Computed values

Within HSE, K3Lu3Se2S4 (C2/m) is found to have a ΔH_f of -1.97 eV atom⁻¹.
antiperovskite Co4N (+1.5% (111) biaxial strain) was studied in PBEsol+DMFT, where its theoretical electronic band gap equals 0.00 eV.